Simulation summary

Compound; System; Functional; Remark; Activation barrier from the adsorbed reactant [eV]; Energy of the transition state relative to the gas-phase reactant [eV]
reaction Ti(N(CH3)2)2Cl2* → Ti(N(CH3)2)Cl2* + N(CH3)2* on Al-terminated Al3Ti(110) precovered with 8.6 Cl per nm²; periodic surface cell of 1.4 square nanometres; optB88-vdW//rev-vdW-DF2; "the same calculation in rev-vdW-DF2 missed its lab check on clean surfaces' barriers; the surface itself rearranges; the program warned about an electronic state; may include a further rebuilding of the surface; the layer is metastable; only an estimate, as no saddle converged"; 3.48; 2.59